According to detailed balance with unit sticking on rev-vdW-DF2, CH3CH2CH2CH3* on Co(0001) (remark: this method missed its lab check on binding energies) has a log10 of the desorption rate constant in s⁻¹ at 200 °C of 11.1, a log10 of the desorption rate constant in s⁻¹ at 300 °C of 11.8 and a log10 of the desorption rate constant in s⁻¹ at 400 °C of 12.3.
According to detailed balance with unit sticking on r²SCAN+rVV10//rev-vdW-DF2, AlH2I adsorbed on Al-terminated Al3Ta(110) (remark: the same calculation in rev-vdW-DF2 missed its lab check on binding energies) has a log10 of the desorption rate constant in s⁻¹ at 200 °C of -8.6, a log10 of the desorption rate constant in s⁻¹ at 300 °C of -4.1 and a log10 of the desorption rate constant in s⁻¹ at 400 °C of -0.9.
At the detailed balance with unit sticking on rev-vdW-DF2 level, AlH2Cl adsorbed on Al/Ir-terminated IrAl(110) (remark: this method missed its lab check on binding energies; a bond is so stretched that an adsorbate may be little more than its pieces) shows a log10 of the desorption rate constant in s⁻¹ at 200 °C of -21.0, a log10 of the desorption rate constant in s⁻¹ at 300 °C of -14.5 and a log10 of the desorption rate constant in s⁻¹ at 400 °C of -10.0.
At the detailed balance with unit sticking on r²SCAN+rVV10//rev-vdW-DF2 level, CH3CCH* on Al/Sc-terminated Al3Sc(111) (remark: the same calculation in rev-vdW-DF2 missed its lab check on binding energies) shows a log10 of the desorption rate constant in s⁻¹ at 200 °C of -7.5, a log10 of the desorption rate constant in s⁻¹ at 300 °C of -3.2 and a log10 of the desorption rate constant in s⁻¹ at 400 °C of -0.3.
At the detailed balance with unit sticking on rev-vdW-DF2 level, HI adsorbed on Si-terminated MnP-type RhSi(011) (axes b < a < c) (remark: this method missed its lab check on binding energies; some starts fell apart, so it may be short-lived) shows a log10 of the desorption rate constant in s⁻¹ at 200 °C of 10.2, a log10 of the desorption rate constant in s⁻¹ at 300 °C of 10.9 and a log10 of the desorption rate constant in s⁻¹ at 400 °C of 11.4.
At the detailed balance with unit sticking on r²SCAN+rVV10//rev-vdW-DF2 level, cyclo[C(CH2CH3)CH2CH2CH2CH]* on Rh(211) (remark: the same calculation in rev-vdW-DF2 missed its lab check on binding energies; the slab's lower magnetic state isn't used) shows a log10 of the desorption rate constant in s⁻¹ at 200 °C of -7.5, a log10 of the desorption rate constant in s⁻¹ at 300 °C of -3.1 and a log10 of the desorption rate constant in s⁻¹ at 400 °C of -0.1.
According to detailed balance with unit sticking on r²SCAN+rVV10//rev-vdW-DF2, (CH3)3CNH2* on the Si-terminated hexagonal MoSi2(10-11) surface (remark: the same calculation in rev-vdW-DF2 missed its lab check on binding energies) has a log10 of the desorption rate constant in s⁻¹ at 200 °C of 4.0, a log10 of the desorption rate constant in s⁻¹ at 300 °C of 6.3 and a log10 of the desorption rate constant in s⁻¹ at 400 °C of 7.9.
At the detailed balance with unit sticking on r²SCAN+rVV10//rev-vdW-DF2 level, AlH3(N(CH3)3) on W(110) (remark: the same calculation in rev-vdW-DF2 missed its lab check on binding energies) shows a log10 of the desorption rate constant in s⁻¹ at 200 °C of -28.4, a log10 of the desorption rate constant in s⁻¹ at 300 °C of -20.4 and a log10 of the desorption rate constant in s⁻¹ at 400 °C of -14.8.
At the detailed balance with unit sticking on rev-vdW-DF2 level, CH3CCH adsorbed on Al-terminated γ-TiAl(110) (remark: this method missed its lab check on binding energies) shows a log10 of the desorption rate constant in s⁻¹ at 200 °C of -8.5, a log10 of the desorption rate constant in s⁻¹ at 300 °C of -4.0 and a log10 of the desorption rate constant in s⁻¹ at 400 °C of -0.8.
At the detailed balance with unit sticking on RPBE//rev-vdW-DF2 level, AlCl3* on Mo(111) (remark: the same calculation in rev-vdW-DF2 missed its lab check on binding energies) shows a log10 of the desorption rate constant in s⁻¹ at 200 °C of -12.9, a log10 of the desorption rate constant in s⁻¹ at 300 °C of -7.7 and a log10 of the desorption rate constant in s⁻¹ at 400 °C of -4.2.
According to detailed balance with unit sticking on rev-vdW-DF2, SiH2I2 adsorbed on Ru/Si-terminated CsCl-type RuSi(110) (remark: this method missed its lab check on binding energies) has a log10 of the desorption rate constant in s⁻¹ at 200 °C of -2.8, a log10 of the desorption rate constant in s⁻¹ at 300 °C of 0.6 and a log10 of the desorption rate constant in s⁻¹ at 400 °C of 3.0.
At the detailed balance with unit sticking on optB88-vdW//rev-vdW-DF2 level, CH3CHCH2* on Ru(0001) (remark: the same calculation in rev-vdW-DF2 missed its lab check on binding energies) shows a log10 of the desorption rate constant in s⁻¹ at 200 °C of 3.5, a log10 of the desorption rate constant in s⁻¹ at 300 °C of 5.9 and a log10 of the desorption rate constant in s⁻¹ at 400 °C of 7.6.